First-principles data

[DFT-r2SCAN] intermetallic LaLi4Ag2 (space group I4/mmm, tetragonal): energy of formation = -0.03 eV/atom
[PET-OMat-S (machine-learned potential)] intermetallic Zr2AuZn (space group P4/mmm, tetragonal): energy of formation = -0.40 eV/atom